DFT results

Formula & Symmetry & System & Method & Remark & Result \\
\hline
RhCl(PF3)* dissociation into RhCl* and PF3* on Rh(100) & - & - & r2SCAN+rVV10//rev-vdW-DF2 & this method puts whole depositions too far uphill & reaction energy with each species adsorbed separately -0.10 eV \\
pre-reaction complex of the gas-phase protolysis Nb(OH)F4 + H2O → Nb(OH)2F3 + HF & - & multiplicity = 1 & ωB97X-D3(BJ) & - & d(H–F) for the bond formed by the reaction 2.50 Å; Mayer bond order of the H–F bond formed in the reaction 0.00 \\
tungsten (W) & Im-3m, no. 229 & point defect Os_W & optB86b-vdW on r2SCAN geometries & not checked against measurements & solution energy of Os relative to bulk Os 0.79 eV \\
silicon (Si) & - & B_Si–Pt_Si center, minimum-energy configuration at every charge state & HSE06 & - & (0/+1) donor level above the valence band 0.29 eV; pressure dependence of the (+1/0) level above EV, d(ET − EV)/dP -9 meV/GPa; pressure derivative of the (+1/0) level depth below the conduction-band minimum -9 meV/GPa \\